First-principles data

RPBE//rev-vdW-DF2 predicts that CC(CF3)O* → CF3CO* + C* on Ir(111) (remark: not checked against measurements) has a reaction energy at infinite separation of the adsorbed species of -0.18 eV.

r2SCAN+rVV10//rev-vdW-DF2 predicts that the reaction Ru(CH2CHCHCH2)(PhEt)* + O* → Ru(cyclo[C(CHCH3)CHCHCHCHCH])(CH2CHCHCH2)* + OH* on Ru(0001) (PhEt: ethylbenzene) (remark: this method puts whole depositions too far uphill) has a reaction energy at infinite separation of the adsorbed species of -0.61 eV.

r2SCAN+rVV10//rev-vdW-DF2 gives AlH(CH3)2Cl_ads → AlH(CH3)2_ads + Cl_ads on aluminum-terminated Al3Ti(110) (remark: this method puts whole depositions too far uphill) a reaction energy at infinite separation of the adsorbed species of 0.12 eV.

ωB97M-V//r2SCAN+rVV10 gives the etch step (*Ge)2(*GeH)SiH + F2(g) → (*Ge)2SiHF + *GeHF (F2 breaking the Si-Ge dimer bond) on Si0.5Ge0.5(100)-2×1 capped with one H per dimer atom (four-coordinate silicon site, initial bond distances 1.49 Å to hydrogen and 2.38, 2.39 and 2.44 Å to germanium, 1.22 nm² cell) (remark: not checked against measurements; one random arrangement of the alloy) a reaction energy relative to the separated reactants of -7.16 eV and a ΔE (separated reactants → product, best site) of -7.34 eV.